- bilayer of MoSiGeN4 (N-Si-N-Mo-N-Ge-N from the bottom) on WSi2N4 with its upper layer shifted 5/6 of the cell's long diagonal from AbBcBbA AcCbCcA stacking, sites lettered from the bottom, anions in capitals, strained to a common lattice, AbBcBbA BaAcAaB is at 1/3: r²SCAN+rVV10 (remark: not checked against measurements) E_rel (reference: AbBcBbA BaAcAaB stacking) 65.23 meV per unit cell, vdW gap d_vdW (atomic plane to atomic plane) 3.294 Å, potential step (top vacuum minus bottom vacuum) -578.4 mV